Simulation summary

[rev-vdW-DF2] InBN2 (R32, rhombohedral), at 4 GPa: volume = 12.0 Å³ per atom
[DFT (PBE)] CaCuOS (Pmmm, orthorhombic), at 4.5 GPa: average band velocity magnitude at EF = 6.007 10⁵ m/s
[PBE+D3(BJ)] GeSe2, nanosheet: work function φ = 5.54 eV
[DFT (PBE)] PbMg4Se5 (I4/mmm), at 3 GPa: calculated minimum direct band gap = 0.660 eV
[MACE-MPA-0 (machine-learned potential)] La6AgIn (P-6m2, hexagonal): lowest zone-center optical phonon frequency (negative if imaginary) = -47.05 1/cm
[DFT-LDA] SnPbSSe, nanosheet: hole effective mass mh* harmonically averaged over directions = 0.169 m_e
[HSE03] Cu2InAlO4 (P-3m1, trigonal), +2.4% uniaxial strain along [1-100]: calculated minimum direct band gap = 2.886 eV
[DFT-LDA] CuRhAl2 (P4/mmm, tetragonal): density of states within about 0.2 eV of the Fermi energy = 0.348 states/eV per atom, average band velocity magnitude at EF = 7.091 10⁵ m/s